SrPdCu4 (F-43m, cubic) / r²SCAN / unscreened plasma frequency: 4.48 eV / RMS Fermi velocity: 7.09 ×10⁵ m/s / product of electrical resistivity ρ and carrier mean free path λ: 17.5 ×10⁻¹⁶ Ω m²